| Formula | Symmetry | Functional | Volume per atom [Å³ per atom] |
|---|---|---|---|
| monoclinic Bi6Nb5Se16 | Cm, No. 8 | r2SCAN+rVV10 | 23.6 |